Formula, Space group, System, Functional, Density of states within about 0.2 eV of the Fermi level [states/eV per atom], Spin polarisation near the Fermi level [%], Largest spin moment on one atom [μB]
Mo-Co compound MoCo₈, I4/mmm, "(001) surface plane, 3.5 Å film", HSE06 hybrid DFT, 0.210, -46.29, 2.195